{"formula": "CrSCl", "sg": "P3m1, trigonal", "case": "at a pressure of 2 GPa", "xc": "r²SCAN+rVV10", "highest spin moment of any atom [μ_B]": 3.071}